First-principles data

With PET-OMAD-S (machine-learned potential), we obtain for HfSr2GeO6 (Fm-3m, No. 225) (at 5 GPa) a bulk elastic modulus of 199 GPa.

With SevenNet-l3i5 (machine-learned potential), we obtain for PbSiGe2 (P-4m2) a bulk elastic modulus of 64 GPa.